| Formula | Space group | System | Method | Remark | Isotropic hyperfine interaction with the ²⁹Si nucleus [MHz] | A_dip(²⁹Si) (A∥ = A_iso + 2A_dip) [MHz] |
|---|---|---|---|---|---|---|
| Si2N2O | Cmc21 | Al on Si's site next to P on Si's site, charge +1, spin 1/2, about C1 symmetry, nucleus: Si with 1 O at 1.61 Å and 3 N at 1.70 to 1.77 Å, 1.77 Å from the atom with the most spin | r2SCAN on HSE06 geometries | the isotropic part lacks core polarization | 24.4 | -0.31 |